Computed values

Within DFT-PBE, HfCoGa in Pnma, no. 62 is found to have a compression modulus of 150 GPa.